{"formula": "clean (110) surface of molybdenum", "case": "adsorbed atomic S, surface coverage 0.89 nm⁻²", "xc": "r2SCAN on r2SCAN+rVV10 geometries", "work function Φ of the adsorbate/substrate system [eV]": 4.68}
{"formula": "clean (111) surface of copper", "case": "intact adsorbed SiMe(OMe)3, surface coverage 1.14 nm⁻²", "xc": "r2SCAN on r2SCAN+rVV10 geometries", "work function Φ of the adsorbate/substrate system [eV]": 3.47}